[r2SCAN] Ta2Mo in #63: hyperbolic bandwidth = 0.00 eV, mean interband ε″ (800–2500 nm) = 38
[r2SCAN] Sc2W4Si5 in Ibam: 3d-projected electron count per Sc site in the occupied bands = 2.0, normalized first moment of the occupied Sc 3d projected density of states about EF = -2.53 eV, 5d-projected electron count per W site in the occupied bands = 5.3, normalized first moment of the occupied W 5d projected density of states about EF = -3.07 eV, 3p-projected electron count per Si site in the occupied bands = 2.9, normalized first moment of the occupied Si 3p projected density of states about EF = -4.24 eV
[r2SCAN] Ti6CO3N2 in #12: L* value = 85, redness (a*) = -2, CIELAB yellow-blue coordinate b* = 4, metric chroma C*ab = 5
[r2SCAN] Sc11Ru4 in #225: average volume per atom = 19.8 Å³ per atom
[r2SCAN] Ta6VRu5 in Cmmm: stiffness matrix element C11 = 370 GPa, stiffness matrix element C12 = 196 GPa, stiffness matrix element C13 = 221 GPa, stiffness matrix element C22 = 370 GPa, stiffness matrix element C23 = 221 GPa, stiffness matrix element C33 = 324 GPa
[r2SCAN+rVV10] ErW(CN)8·4H2O in #129: rigidity modulus = 16.8 GPa, Young's modulus E = 44.0 GPa, Poisson's ratio = 0.31, ρ_calc = 2.53 g/cm^3, K = 37.8 GPa, universal anisotropy index A^U = 2.3
[r2SCAN+rVV10] C28H32NiP2S2 in #2: 3p-projected electron count per S site in the occupied bands = 4.5, centroid of the occupied S 3p PDOS (E_VBM = 0) = -2.71 eV
[r2SCAN+rVV10] Mg3GeTe4 in #121: centroid of the occupied Te 5p PDOS (E_VBM = 0) = -2.73 eV
[r2SCAN] CdS2O7 in P21/c: hole effective mass at 3 degrees from the direction perpendicular to the ab plane = 3.6 mₑ, m*h,b = 10 mₑ, hole effective mass mh* at 3° from [100] = 24 mₑ
[r2SCAN+rVV10] C4H8MgN2O8S in #2: average N Bader charge = -1.34 e, average H Bader charge = 0.64 e, average Mg Bader charge = 1.78 e, average C Bader charge = 1.19 e, average O Bader charge = -1.30 e, average S Bader charge = 1.42 e
[r2SCAN] GdMg3 in Fm-3m: interband ε2 at 3 eV = 12, interband ε2 at 5 eV = 4.5
[r2SCAN+rVV10] C12H8N2O5 in C2/c: shortest C–H distance = 1.08 Å, shortest O–N distance = 1.23 Å, shortest C–O distance = 1.37 Å, closest C–C contact distance = 1.38 Å
[r2SCAN+rVV10] Rb3Np2HfS6 in #12: average volume per atom = 26.4 Å³ per atom
[r2SCAN+rVV10] Ba2IrSnN in #123: N(EF) = 0.66 per eV per atom
[r2SCAN] T′-phase Eu2CuO4: rigidity modulus = 71.8 GPa, Young's modulus E = 186 GPa, Poisson's ratio = 0.29, ρ_calc = 7.95 g/cm^3, K = 145 GPa, universal anisotropy index A^U = 1.2
[r2SCAN] LaZnSbO in #166: bulk modulus = 71 GPa
[r2SCAN] PdGeF6 in #148: stiffness matrix element C11 = 66.1 GPa, stiffness matrix element C12 = 2.0 GPa, stiffness matrix element C13 = 31.2 GPa, stiffness matrix element C33 = 82.3 GPa, stiffness matrix element C44 = 48.4 GPa, stiffness matrix element C14 = -22.5 GPa
[r2SCAN] CaMgIn2 in P4/mmm: Mg quadrupolar coupling constant CQ (absolute value) = 1.25 MHz, highest zero-field quadrupole resonance frequency of the Mg nuclei = 0.375 MHz, zz component of the In electric-field-gradient tensor in its principal axis system = -6.58 ×10²¹ V/m², η of the EFG at In = 0.87, In quadrupolar coupling constant CQ (absolute value) = 123 MHz, highest zero-field quadrupole resonance frequency of the In nuclei = 19.2 MHz
[r2SCAN] Na2Au3TlAs2 in R-3m: reflectance at 450 nm = 48 %, reflectance at 550 nm = 43 %, reflectance at 633 nm = 49 %, reflectance at 650 nm = 50 %
[r2SCAN] La2MgNi3Sb4 in #115: average volume per atom = 21.6 Å³ per atom
[r2SCAN] BaFe2P4 in #139: magnetization M = 0.00 μ_B/atom
[r2SCAN] WMoRh6 in #187: tungsten 5d density of states at the Fermi energy per eV per tungsten atom = 0.43, molybdenum 4d density of states at the Fermi energy per eV per molybdenum atom = 0.68, rhodium 4d density of states at the Fermi energy per eV per rhodium atom = 0.85
[r2SCAN] BaTiPt in #129: λ_dip (reflectance) = 400 nm, reflectivity at the dip = 34 %
[r2SCAN+rVV10] Y3In3TiS8 in R-3m: stiffness matrix element C11 = 94.4 GPa, stiffness matrix element C12 = 21.9 GPa, stiffness matrix element C13 = 18.3 GPa, stiffness matrix element C33 = 66.6 GPa, stiffness matrix element C44 = 24.3 GPa, stiffness matrix element C14 = -8.0 GPa